gaseous GaO2, name: gallium dioxide / G0W0@ωB97X-D3(BJ)//ωB97X-D3(BJ) (remark: not checked against measurements) / negative of the energy of occupied level 1 relative to vacuum, counted from the highest, degenerate levels grouped 10.6 eV / negative of the energy of occupied level 2 relative to vacuum, counted from the highest, degenerate levels grouped 10.8 eV / negative of the energy of occupied level 3 relative to vacuum, counted from the highest, degenerate levels grouped 12.5 eV / negative of the energy of occupied level 4 relative to vacuum, counted from the highest, degenerate levels grouped 13.3 eV / negative of the energy of occupied level 5 relative to vacuum, counted from the highest, degenerate levels grouped 14.1 eV / negative of the energy of occupied level 6 relative to vacuum, counted from the highest, degenerate levels grouped 15.2 eV
gaseous Al(vinyl)Cl, name: chloro(vinyl)aluminium / G0W0@ωB97X-D3(BJ)//ωB97X-D3(BJ) (remark: not checked against measurements) / negative of the energy of occupied level 1 relative to vacuum, counted from the highest, degenerate levels grouped 8.2 eV / negative of the energy of occupied level 2 relative to vacuum, counted from the highest, degenerate levels grouped 10.6 eV / negative of the energy of occupied level 3 relative to vacuum, counted from the highest, degenerate levels grouped 11.2 eV / negative of the energy of occupied level 4 relative to vacuum, counted from the highest, degenerate levels grouped 11.7 eV / negative of the energy of occupied level 5 relative to vacuum, counted from the highest, degenerate levels grouped 12.0 eV / negative of the energy of occupied level 6 relative to vacuum, counted from the highest, degenerate levels grouped 13.9 eV
gaseous InCl2(OEt), name: dichloro(ethoxo)indium / G0W0@ωB97X-D3(BJ)//ωB97X-D3(BJ) / negative of the energy of occupied level 1 relative to vacuum, counted from the highest, degenerate levels grouped 10.6 eV
gaseous RhCp(CO)(NMe3), name: carbonyl(cyclopentadienyl)(trimethylamine)rhodium / G0W0@ωB97X-D3(BJ)//ωB97X-D3(BJ) (remark: not checked against measurements) / negative of the energy of occupied level 1 relative to vacuum, counted from the highest, degenerate levels grouped 6.2 eV / negative of the energy of occupied level 2 relative to vacuum, counted from the highest, degenerate levels grouped 7.1 eV / negative of the energy of occupied level 3 relative to vacuum, counted from the highest, degenerate levels grouped 7.9 eV / negative of the energy of occupied level 4 relative to vacuum, counted from the highest, degenerate levels grouped 8.7 eV / negative of the energy of occupied level 5 relative to vacuum, counted from the highest, degenerate levels grouped 8.8 eV / negative of the energy of occupied level 6 relative to vacuum, counted from the highest, degenerate levels grouped 9.5 eV
gaseous TiCp(OMe)2, name: (cyclopentadienyl)dimethoxotitanium / G0W0@ωB97X-D3(BJ)//ωB97X-D3(BJ) (remark: not checked against measurements) / negative of the energy of occupied level 1 relative to vacuum, counted from the highest, degenerate levels grouped 6.8 eV / negative of the energy of occupied level 2 relative to vacuum, counted from the highest, degenerate levels grouped 8.9 eV / negative of the energy of occupied level 3 relative to vacuum, counted from the highest, degenerate levels grouped 9.2 eV / negative of the energy of occupied level 4 relative to vacuum, counted from the highest, degenerate levels grouped 9.9 eV / negative of the energy of occupied level 5 relative to vacuum, counted from the highest, degenerate levels grouped 10.3 eV / negative of the energy of occupied level 6 relative to vacuum, counted from the highest, degenerate levels grouped 10.8 eV
gaseous AlMe2(Me-amd), name: (N,N'-dimethylacetamidinato)dimethylaluminium / G0W0@ωB97X-D3(BJ)//ωB97X-D3(BJ) / negative of the energy of occupied level 1 relative to vacuum, counted from the highest, degenerate levels grouped 8.3 eV
gaseous Hf(O)H, name: hydridooxohafnium / G0W0@ωB97X-D3(BJ)//ωB97X-D3(BJ) (remark: not checked against measurements) / negative of the energy of occupied level 1 relative to vacuum, counted from the highest, degenerate levels grouped 7.5 eV / negative of the energy of occupied level 2 relative to vacuum, counted from the highest, degenerate levels grouped 10.7 eV / negative of the energy of occupied level 3 relative to vacuum, counted from the highest, degenerate levels grouped 11.0 eV / negative of the energy of occupied level 4 relative to vacuum, counted from the highest, degenerate levels grouped 11.3 eV / negative of the energy of occupied level 5 relative to vacuum, counted from the highest, degenerate levels grouped 11.3 eV / negative of the energy of occupied level 6 relative to vacuum, counted from the highest, degenerate levels grouped 11.5 eV
gaseous BMe3(AsH3), name: (arsine)trimethylboron / G0W0@ωB97X-D3(BJ)//ωB97X-D3(BJ) / negative of the energy of occupied level 1 relative to vacuum, counted from the highest, degenerate levels grouped 10.2 eV / negative of the energy of occupied level 2 relative to vacuum, counted from the highest, degenerate levels grouped 11.1 eV / negative of the energy of occupied level 3 relative to vacuum, counted from the highest, degenerate levels grouped 13.0 eV / negative of the energy of occupied level 4 relative to vacuum, counted from the highest, degenerate levels grouped 13.2 eV / negative of the energy of occupied level 5 relative to vacuum, counted from the highest, degenerate levels grouped 13.5 eV / negative of the energy of occupied level 6 relative to vacuum, counted from the highest, degenerate levels grouped 14.5 eV